Calculated properties

Calculations on Y2Sc6Sb3As5 (Imm2) with WC (remark: doubtful: it includes the strain energy of another functional's geometry) yield a ΔE_mix vs. Cmmm YSc3Sb4 and Cmmm YSc3As4 of 57.53 meV atom⁻¹.